Calculated properties

| formula | space group | method | remark | result |
|---|---|---|---|---|
| PbS | Pm3̄m, No. 221 | HSE06+SOC | - | undoped carriers of each sign (300 K) 7.4e+20 per cm³; undoped carriers of each sign (600 K) 7.8e+20 per cm³; undoped carriers of each sign (900 K) 8.3e+20 per cm³ |
| Ba₆AsP₃ | R3, No. 146 | HSE06+SOC | - | undoped carriers of each sign (900 K) 2.2e+16 per cm³ |
| Cu₂Sr₂S₃ | C2/m, No. 12 | HSE06+SOC | - | undoped carriers of each sign (900 K) 1.2e+15 per cm³ |
| Ag₂BaGeSeS₃ | P1, No. 1 | r2SCAN+SOC | The undoped crystal's own electrons and holes change the coefficient by 10 μV/K or more up to 10¹⁸ per cm³ at 900 K, and the second set's often at heavier doping and lower temperature too. Those values hang on the gap, and on giving electrons and holes the same relaxation time. r2SCAN usually makes a gap too narrow. HSE06 gives these bands a gap of 1.46 eV | undoped carriers of each sign (600 K) 3.8e+15 per cm³; undoped carriers of each sign (900 K) 1.5e+17 per cm³ |
| Au₇Rb₃ | Cmmm, No. 65 | HSE06+SOC | - | undoped carriers of each sign (300 K) 8e+20 per cm³; undoped carriers of each sign (600 K) 8.2e+20 per cm³; undoped carriers of each sign (900 K) 8.7e+20 per cm³ |
| Ga₂Te₃ | Cc, No. 9 | r2SCAN+SOC | The undoped crystal's own electrons and holes change the coefficient by 10 μV/K or more up to 10¹⁸ per cm³ at 900 K, and the second set's often at heavier doping and lower temperature too. Those values hang on the gap, and on giving electrons and holes the same relaxation time. r2SCAN usually makes a gap too narrow. HSE06 gives these bands a gap of 1.15 eV | undoped carriers of each sign (600 K) 1.6e+16 per cm³; undoped carriers of each sign (900 K) 5.3e+17 per cm³ |
| CdAg₂SiTeS₃ | Cm, No. 8 | HSE06+SOC | - | undoped carriers of each sign (900 K) 4.4e+15 per cm³ |
| Nb₂SrO₄ | Pbcm, No. 57 | r2SCAN+SOC | - | undoped carriers of each sign (900 K) 3.9e+16 per cm³ |